Computed values

| Crystal | System | Functional | QTAIM (Bader) charge of the reacting Al atom at the transition state [e] | QTAIM (Bader) charge of the reacting C atom at the transition state [e] | QTAIM (Bader) charge of the reacting H atom at the transition state [e] |
|---|---|---|---|---|---|
| hydroxylated α-Al₂O₃ substrate, (0001) face, bridging OH site density 15.3 nm⁻² | reaction O-AlMe2* + H2O2 → O-AlMe(OMe)* + H2O (oxidant's insertion; following O-H* + AlMe3 → O-AlMe2* + CH4; the grafted Al is bonded to one O and one OH of the surface), surface supercell of 1.37 nm² | r2SCAN+rVV10 | 2.51 | -0.46 | 0.62 |